Calculations on germanium-site manganese in GeO6Se2 in Pa-3 with r2SCAN with HSE06 band edges (remark: further charges may be stable) yield an acceptor level (0/-1) above E_v of 3.53 eV, an acceptor level (0/-1) below E_c of 1.57 eV, a double acceptor level (-1/-2) above E_v of 4.52 eV and a double acceptor level (-1/-2) below E_c of 0.57 eV.
With r2SCAN+U, we obtain for the (10-11) face of barium manganate(V) in R-3m (terminated by a half layer of Ba, with Ba and O beneath) a surface relaxation Δz of the outer Ba atoms (relative to the slab center, outward positive) of -0.50 angstrom.